Calculated properties

1. orthorhombic B2LaNi5 in No. 71: r2SCAN magnitude of the B quadrupole coupling constant 0.315 MHz, highest NQR transition frequency for B 0.159 MHz
2. cubic Eu4O19Re6 in No. 197: r2SCAN EFG tensor eigenvalue Vzz for Re -14.0 ×10²¹ V/m², ηQ(Re) 0.89, magnitude of the Re quadrupole coupling constant 656 MHz, highest NQR transition frequency for Re 177 MHz
3. monoclinic As4Hf2Ni4Ti in No. 6: r2SCAN NN Ni–As separation 2.34 Å, NN Hf–As separation 2.58 Å, NN Ti–As separation 2.65 Å
4. ZrTa3Ga2 in Fmm2: r2SCAN stiffness coefficient c44 87.9 GPa, stiffness coefficient c55 141 GPa, stiffness coefficient c66 146 GPa
5. tetragonal Ge4Ir3MnY2 in No. 115: r2SCAN heat of formation -0.76 eV per atom
6. RbBi2Br7 in P-1: r2SCAN+rVV10 stiffness coefficient c24 0.7 GPa, stiffness coefficient c25 -0.8 GPa, stiffness coefficient c26 -1.2 GPa, stiffness coefficient c34 0.7 GPa, stiffness coefficient c35 -0.2 GPa, stiffness coefficient c36 -0.8 GPa
7. cubic Hf3N4Sc in No. 221: r2SCAN EFG tensor eigenvalue Vzz for Sc 0.00 ×10²¹ V/m², EFG tensor eigenvalue Vzz for Hf 1.27 ×10²¹ V/m², ηQ(Hf) 0.00, magnitude of the Hf quadrupole coupling constant 103 MHz, highest NQR transition frequency for Hf 22.1 MHz
8. monoclinic ordered PtIn0.5Ga0.5 in No. 11: r2SCAN volume 18.3 Å3/atom
9. rhombohedral Se10VW4 in No. 160: r2SCAN+rVV10 saturation magnetic polarisation Js 0.037 T, spin polarization at EF -48 %
10. PaAt4 in C2/m: r2SCAN+rVV10 volume 47.3 Å3/atom
11. La8NiIr3Au4 in R-3m: r2SCAN real part of the dielectric function at 633 nm -12, imaginary dielectric function ε2(633 nm) 17
12. monoclinic Ag5AuF6 in No. 12: r2SCAN shifted to the HSE06 gap calculated absorption threshold measured from the band-gap energy 0.53 eV, absorption threshold for vertical transitions at α = 10 μm⁻¹ 2.90 eV, α at 589 nm (direct transitions only) 0.00 per μm, limiting efficiency of a 0.5-micrometre-thick solar cell based on the direct absorption spectrum 12.2 %
13. orthorhombic GaIr3 in No. 44: r2SCAN free-carrier plasma energy without interband screening 5.18 eV, minimum unscreened plasma energy over polarizations 3.19 eV, lowest volume plasmon energy Ep 14.33 eV, fraction of incident sunlight absorbed by an opaque specimen 36 %, luminous transmittance T_lum for a 10 nm thin film 14 %, spectral width of the indefinite-permittivity range 0.00 eV
14. orthorhombic CuFrO in No. 63: r2SCAN+rVV10 heat of formation -1.04 eV per atom
15. RbRhIO6 in P312: r2SCAN valence-band effective DOS at 300 K 1.5e+20 per cm³, ΔE to next VB (same spin) 0.29 eV, energy spacing ΔE between the α- and β-spin valence-band tops 0.22 eV
16. tetragonal CaGa2Pd2 in No. 129: r2SCAN rigidity modulus 20.0 GPa, modulus of elasticity in tension 55.9 GPa, Poisson ratio (ν) 0.40, crystal density 6.98 g/cm3, bulk modulus B 91.8 GPa, universal anisotropy 2.1
17. cubic Cu3LiMnS4 in No. 215: r2SCAN free-carrier plasma energy without interband screening 1.79 eV, lowest volume plasmon energy Ep 1.33 eV, energy width of the transparent range above the plasmon 0.00 eV, fraction of incident sunlight absorbed by an opaque specimen 72 %, luminous transmittance T_lum for a 10 nm thin film 76 %, mean imaginary part of the interband dielectric function from 800 to 2500 nm 5.6
18. Pb2FeO2BrCl in Cm: r2SCAN+U+rVV10 volume 20.7 Å3/atom
19. Tb2NiAs2 in P63/mmc: r2SCAN NN Ni–As separation 2.36 Å, NN Tb–As separation 2.90 Å
20. monoclinic CaGe2O7Pu in No. 5: r2SCAN+U local magnetic moment on Pu 3.54 Bohr magnetons
21. cubic AuCr4GaS8 in No. 216: r2SCAN bulk modulus K 96 GPa
22. orthorhombic HInO2 in No. 58: r2SCAN stiffness coefficient c44 57.8 GPa, stiffness coefficient c55 64.1 GPa, stiffness coefficient c66 109 GPa
23. orthorhombic CaCuSn2 in No. 63: r2SCAN real part of the dielectric function at 633 nm 2.8, imaginary dielectric function ε2(633 nm) 18
24. monoclinic BiCa4Pt in No. 15: r2SCAN Fermi-level DOS projected onto Ca 3d orbitals (per eV per Ca atom) 0.46, Fermi-level DOS projected onto Pt 5d orbitals (per eV per Pt atom) 0.12, Fermi-level DOS projected onto Bi 6s orbitals (per eV per Bi atom) 0.015, Fermi-level DOS projected onto Bi 6p orbitals (per eV per Bi atom) 0.24